Simulation summary

DFT (PBE) gives rubidium cadmium mercury arsenide (RbCd₃HgAs₃) (Pmm2, No. 25) an avg. distance from Cd to its 5 NNs of 2.915 angstrom.
PBE+D3(BJ) gives Zr₂Cd₂P₃Cl₃ (C2/m, No. 12) an avg. distance from Cd to its 5 NNs of 2.680 angstrom.